Simulation summary

r²SCAN run on baddeleyite-type hafnium(IV) oxide, O_i, net spin 0 μB at charge +2 and 1 μB at charge +1 (remark: one charge would lose its carrier to a band; this method missed its lab check) finished: charge-state transition level (2+/+) referenced to the VBM = -0.02 eV, charge-state transition level (2+/+) under the CBM = 4.60 eV